C1 N2 Ti2 V1(1 1 0) surface (space group I4/mmm), 8.3 Å film by PBEsol+DMFT -> largest lasting magnetic moment of any d shell in the paramagnetic regime 0.330 μB, highest instantaneous on-site magnetic moment of the d electrons 1.805 μB, quasiparticle mass enhancement 1.278
dinickel silicide (Ni₂Si) (space group P-62m), Al incorporated on the Si sublattice (11-fold site), 1 in 9 by BEEF-vdW (remark: doubtful: it includes the strain energy of another functional's geometry) -> substitution energy E_sub 0.2 eV
Ag1 Mn1 Se2(11-20) surface (space group P-3m1), 3.8 Å film by DFT (r2SCAN) (remark: doubtful) -> density of states within about 0.2 eV of the Fermi energy 0.661 states/eV per atom
half-Heusler ZrIrAs(1 1 0) surface, 4.3 Å film by SevenNet-l3i5 (machine-learned potential) -> E_surf 1.4 J/m²
ordered Ga₀.₄Al₀.₆P (space group Cm) by PET-OMat-S (machine-learned potential) -> ΔH_f -0.5 eV atom⁻¹
Hf1 Mg1 Pd2 (space group Fm-3m), Mn incorporated on the Hf sublattice, 1 in 8 by DFT (r2SCAN) -> substitution energy E_sub 0.6 eV
Hf2Co3Si4 (space group P21/c), (001) surface, 7.2 Å film by DFT (r2SCAN) -> E_surf 2.4 J/m²
CaMgAu4In2 (space group R-3m), (11-20) surface, 11.9 Å film by DFT (PBEsol) -> density of states within about 0.2 eV of the Fermi energy 0.347 states/eV per atom
Ag1 Al6(11-20) surface (space group R-3m), 4.3 Å film by DFT (r2SCAN) -> density of states within about 0.2 eV of the Fermi energy 0.421 states/eV per atom
Ba2 Cu1 Ni1(11-20) surface (space group R3m), 4.3 Å film by SOGGA -> E_vac − E_F 2.5 eV
Al2 Cr1(0 0 1) surface (space group I4₁/amd), 11.5 Å film by hybrid DFT (HSE06) (remark: doubtful: it includes the strain energy of another functional's geometry) -> E_surf 1.2 J/m²
Co3 Ni2(10-11) surface (space group R-3m), 8.5 Å film by DFT (LDA) -> computed E_gap 0.0 eV
In1 O1 Y3 (space group P6₃/mmc), La incorporated on the Y sublattice, 5.56% La by DFT (r2SCAN) -> a 6.825 angstrom, lattice constant c 5.585 angstrom, average distance from the impurity site to the 2 nearest atoms 2.595 angstrom, per-atom volume change ΔV/V_0 1.129 %
boron monoselenide (BSe) (space group R3m), free-standing 2D crystal, 1 layer by HISS -> EA 2.5 eV
ordered Hf₀.₅Zr₁.₅Au (space group P4mm) by DFT (PBEsol) -> V/N 20 Å3/atom
Ta2CrS6 (space group C2/m), sheet, 1 layer by DFT (r2SCAN) (remark: doubtful: it includes the strain energy of another functional's geometry) -> ΔH_f -1.1 eV atom⁻¹
F5 H2 K2 O1 V1 (space group C2/c), neutral vanadium vacancy defect, 44-atom cell by DFT (r2SCAN) (remark: doubtful) -> computed widest gap in the density of states around E_F 1.282 eV
RbSr2O6I (space group R-3), S substituting for I, 1 in 4 by DD-r2SCANH -> computed widest gap in the density of states around E_F 3.006 eV, computed HOMO-LUMO gap 2.575 eV, total spin magnetic moment of the cell 1 μB, maximum local spin moment 0.172 μB
As1 Sc5 Te5 (space group C2/m) by DFT (PBEsol) -> K_0 60 GPa
Al1 Ca1 Mg1 Zn2 (space group I-4m2), neutral interstitial Mg, 25-atom cell, from the pure elements by vdW-DF2 (remark: doubtful: it includes the strain energy of another functional's geometry) -> formation enthalpy 2.3 eV
Cu1 In4 Pt2(11-20) surface (space group R-3m), 6.4 Å film by DFT (PBEsol) -> E_vac − E_F 4.4 eV
Mo1 Ta1 (space group I4/mmm), Zr incorporated on the Ta sublattice (8-fold site), 1 in 16 by DFT (PBEsol) -> substitution energy E_sub 0.6 eV
As1 N1 Zr2, (110)-cut slab, about 8 Å thick ({100} on the underlying cubic axes), with P for the outermost As by DFT (r2SCAN) -> E_vac − E_F 3.2 eV
F5 Fr2 Zn1 (space group P4/mmm), neutral F vacancy defect (5-fold site), 32-atom cell by DFT (r2SCAN) -> density of states within about 0.4 eV of the Fermi energy 0.554 states/eV per atom